First-principles data

DFT-r2SCAN run on single interstitial Co atom in a-GeSe, for q = +1, averaged over cells with only the lowest-energy site of each counted (remark: this method missed its lab check; a learned potential made the glass; charge or spin leaves the guest in some cells) finished: nearest-neighbor distance of Co = 2.29 Å